DFT results

Compound, Symmetry, Case, Functional, Work function [eV]
CaNiSi2(11-20) slab, P6_3/mmc, 3.8 Å thin film, HISS, 3.90
Sn2Si5C(010) slab, Cm, 5.8 Å thin film, LDA, 4.86